Computed values

At the LAK on r2SCAN geometries level, an O atom (bonded to 2 In and 1 Zn; 3.66 Å from the defect) at an O vacancy holding one H (charge -1; as H on metal; the missing O was bonded to 2 In and 1 Zn; nearest metals In at 1.8 Å, In at 1.8 Å, Zn at 2.0 Å, Ga at 3.0 Å and Ga at 3.4 Å) in amorphous InGaZnO4 (cooled at 3 K/ps) (remark: such values missed their lab check; a learned potential made the glass; metals trap two of the electrons, and in HSE06 such forms are almost never as stable as charge +1) shows a C_Q(¹⁷O) of 4.32 MHz.
At the DD-PBE0 on HSE06 geometries level, As on Si's site next to P on Si's site in α-quartz SiO2 (P3221) (charge -1, spin 1/2, about C1 symmetry, nucleus: O with 2 Si at 1.61 to 1.64 Å, 3.19 Å from the atom with the most spin) (remark: this charge is never the stable one) shows an a_iso(¹⁷O) of -9.44 MHz, an A_dip(¹⁷O) (A∥ = A_iso + 2A_dip) of -3.51 MHz, a ¹⁷O quadrupolar coupling constant CQ of -5.51 MHz and a spin density integrated over the atom's Voronoi cell of 0.037 electrons.
At the r2SCAN level, ruthenium (Ru) (P63/mmc) (constant hydrostatic P = 4 GPa, tension ∥ [2-1-10], other σij relaxed, σ and ε referenced to the state under P alone) shows an effective elastic modulus of the slowest sound wave at tensile strain ε = 10% of 65.3 GPa.
At the r2SCAN+rVV10 level, a freestanding (001)-oriented HfO2 thin film 6 cation layers thick, cut from the ferroelectric orthorhombic Pca2_1 phase (polar c axis, +1.5% in-plane biaxial strain, unpassivated, face labels refer to the polarization before relaxation) (remark: not checked against measurements; the film left that phase as it relaxed, and what it became depends on the search) shows a cation layer 1 effective coordination number (layers numbered from the +P face) of 4.9, a cation layer 2 effective coordination number (layers numbered from the +P face) of 6.4, a cation layer 3 effective coordination number (layers numbered from the +P face) of 6.6, a cation layer 4 effective coordination number (layers numbered from the +P face) of 6.6, a cation layer 5 effective coordination number (layers numbered from the +P face) of 6.4 and a cation layer 6 effective coordination number (layers numbered from the +P face) of 4.9.